an isolated pair of neutral Si and Ar atoms, lowest electronic state found, head-on collision, by centre-of-mass energy | scalar-relativistic r²SCAN (remark: not checked against measurements) | distance of closest approach at 1 eV 2.064 Å | distance of closest approach at 3 eV 1.795 Å | distance of closest approach at 10 eV 1.499 Å | distance of closest approach at 30 eV 1.237 Å | distance of closest approach at 100 eV 0.941 Å | distance of closest approach at 300 eV 0.651 Å
two-atom system of uncharged V and Pt in free space, lowest-energy state found, zero impact parameter, as a function of c.m. collision energy | scalar-relativistic PBE0 (remark: not checked against measurements) | distance of closest approach at 300 eV 0.855 Å | distance of closest approach at 1000 eV 0.640 Å | distance of closest approach at 3000 eV 0.4588 Å
an isolated pair of neutral Rh and Cd atoms, lowest electronic state found, head-on collision, by centre-of-mass energy | scalar-relativistic PBE0 (remark: not checked against measurements) | distance of closest approach at 1000 eV 0.702 Å | distance of closest approach at 3000 eV 0.505 Å
two-atom system of uncharged Mn and Os in free space, lowest-energy state found, zero impact parameter, as a function of c.m. collision energy | scalar-relativistic PBE0 (remark: not checked against measurements; lacks spin-orbit coupling, which matters here) | distance of closest approach at 1 eV 1.789 Å | distance of closest approach at 3 eV 1.632 Å | distance of closest approach at 10 eV 1.448 Å | distance of closest approach at 30 eV 1.268 Å | distance of closest approach at 100 eV 1.051 Å
two-atom system of uncharged H and Ag in free space, lowest-energy state found, zero impact parameter, as a function of c.m. collision energy | scalar-relativistic Hartree-Fock (remark: not checked against measurements) | distance of closest approach at 1000 eV 0.1945 Å | distance of closest approach at 3000 eV 0.1044 Å
two-atom system of uncharged Ga and Ta in free space, lowest-energy state found, zero impact parameter, as a function of c.m. collision energy | scalar-relativistic CCSD(T) (remark: not checked against measurements; lacks spin-orbit coupling, which matters here) | distance of closest approach at 30 eV 1.388 Å | distance of closest approach at 100 eV 1.113 Å
two-atom system of uncharged Co and Ge in free space, lowest-energy state found, zero impact parameter, as a function of c.m. collision energy | scalar-relativistic PBE0 (remark: not checked against measurements) | distance of closest approach at 1000 eV 0.547 Å | distance of closest approach at 3000 eV 0.3863 Å
an isolated pair of neutral Cs and Ta atoms, lowest electronic state found, head-on collision, by centre-of-mass energy | scalar-relativistic ωB97M-V (remark: not checked against measurements) | distance of closest approach at 300 eV 1.014 Å | distance of closest approach at 1000 eV 0.754 Å | distance of closest approach at 3000 eV 0.555 Å